{"formula": "Ga4AlP4As", "sg": "I-4m2, tetragonal", "case": "neutral antisite Al on the As sublattice (Al_As), 50-atom cell", "xc": "r2SCAN", "average outward movement of the atoms coordinating the defect site [Å]": 0.044, "maximum host-atom displacement Δr_max [Å]": 0.125}
{"formula": "VPt14Ni", "sg": "P4/mmm, tetragonal", "case": "neutral Pt vacancy (Vac_Pt) (site 2 of 5), 32-atom cell", "xc": "r2SCAN", "average outward movement of the atoms coordinating the defect site [Å]": -0.049, "maximum host-atom displacement Δr_max [Å]": 0.069}
{"formula": "Si2CGe", "sg": "Cm, monoclinic", "case": "neutral antisite Ge on the Si sublattice (Ge_Si) (site 8 of 8), 48-atom cell", "xc": "r2SCAN", "average outward movement of the atoms coordinating the defect site [Å]": 0.090, "maximum host-atom displacement Δr_max [Å]": 0.092}
{"formula": "SnGe6Si", "sg": "Amm2, orthorhombic", "case": "neutral antisite Ge on the Si sublattice (Ge_Si), 32-atom cell", "xc": "r2SCAN", "average outward movement of the atoms coordinating the defect site [Å]": 0.036, "maximum host-atom displacement Δr_max [Å]": 0.038}
{"formula": "Ga4AlAsSb4", "sg": "Imm2, orthorhombic", "case": "neutral antisite As on the Ga sublattice (As_Ga) (site 2 of 4), 50-atom cell", "xc": "HSE06", "average outward movement of the atoms coordinating the defect site [Å]": 0.115, "maximum host-atom displacement Δr_max [Å]": 0.129}
{"formula": "γ-lead tetragermanate", "case": "neutral O vacancy (V_O) (site 5 of 5), 28-atom cell", "xc": "r2SCAN", "average outward movement of the atoms coordinating the defect site [Å]": -0.063, "maximum host-atom displacement Δr_max [Å]": 0.327}
{"formula": "Y2IrNi3Ga4", "sg": "P-4m2, tetragonal", "case": "neutral Ga vacancy (V_Ga) (site 3 of 3), 30-atom cell", "xc": "PBEsol", "average outward movement of the atoms coordinating the defect site [Å]": -0.465, "maximum host-atom displacement Δr_max [Å]": 0.906}
{"formula": "SnSiGe2", "sg": "Pmc2_1, orthorhombic", "case": "neutral antisite Ge on the Si sublattice (Ge_Si), 32-atom cell", "xc": "r2SCAN", "average outward movement of the atoms coordinating the defect site [Å]": 0.047, "maximum host-atom displacement Δr_max [Å]": 0.048}
{"formula": "Sc3In5", "sg": "Cmmm, orthorhombic", "case": "neutral In vacancy (V_In) (site 3 of 3), 32-atom cell", "xc": "r2SCAN", "average outward movement of the atoms coordinating the defect site [Å]": -0.063, "maximum host-atom displacement Δr_max [Å]": 0.192}
{"formula": "La3Pt2Si4", "sg": "C2/m, monoclinic", "case": "neutral antisite La on the Pt sublattice (La_Pt), 27-atom cell", "xc": "r2SCAN", "average outward movement of the atoms coordinating the defect site [Å]": 0.123, "maximum host-atom displacement Δr_max [Å]": 0.358}
{"formula": "HfRh4Zn2Ga", "sg": "P4/mmm, tetragonal", "case": "neutral antisite Hf on the Rh sublattice (Hf_Rh), 32-atom cell", "xc": "r2SCAN", "average outward movement of the atoms coordinating the defect site [Å]": 0.035, "maximum host-atom displacement Δr_max [Å]": 0.176}
{"formula": "Ba4PdSeI2", "sg": "P2/m", "case": "neutral Se-on-Pd antisite, 32-atom cell", "xc": "r2SCAN", "average outward movement of the atoms coordinating the defect site [Å]": 0.084, "maximum host-atom displacement Δr_max [Å]": 0.184}
{"formula": "LaYPS", "sg": "R3m", "case": "neutral Y vacancy, 52-atom cell", "xc": "r2SCAN", "average outward movement of the atoms coordinating the defect site [Å]": 0.104, "maximum host-atom displacement Δr_max [Å]": 0.124}
{"formula": "IrCu2Al9", "sg": "P4/mmm", "case": "neutral Cu vacancy, 48-atom cell", "xc": "r2SCAN", "average outward movement of the atoms coordinating the defect site [Å]": 0.005, "maximum host-atom displacement Δr_max [Å]": 0.060}
{"formula": "CaLa2Te3", "sg": "P-3m1, trigonal", "case": "neutral antisite La on the Ca sublattice (La_Ca), 24-atom cell", "xc": "r2SCAN", "average outward movement of the atoms coordinating the defect site [Å]": 0.046, "maximum host-atom displacement Δr_max [Å]": 0.056}
{"formula": "SnSi5", "sg": "P3m1", "case": "neutral Sn vacancy (site 1 of 2), 36-atom cell", "xc": "r2SCAN", "average outward movement of the atoms coordinating the defect site [Å]": -0.651, "maximum host-atom displacement Δr_max [Å]": 0.706}